| Compound | Case | Theory | Remark | log10 of the Mo(110)/Si3N4 uptake rate ratio at 150 °C | log10 of the Mo(110)/Si3N4 uptake rate ratio at 250 °C | log10 of the Mo(110)/Si3N4 uptake rate ratio at 350 °C |
|---|---|---|---|---|---|---|
| bare Mo(110) versus amorphous Si3N4 with 4.3 NH2 and 4.3 NH per nm² | initial uptake of bis(ethylbenzene)molybdenum after the inhibitor acetylacetone (enol) (100 Pa; a full layer wherever it stays), precursor partial pressure 10 Pa | transition-state theory on r²SCAN+rVV10 (no better than guessing on published processes) | this method missed its lab check on sticking probabilities; first steps on ideal surfaces, not a film's selectivity; one patch of a glass that a learned potential made; the slab has a lower form; this approach missed its lab check on selectivity; uptake on Mo(110) is rough; uptake on Si3N4 is rough | -3.7 | -2.1 | -1.1 |